r2SCAN meta-GGA run on trigonal TiGaSc2MgN5 (P3m1) finished: bulk modulus = 187 GPa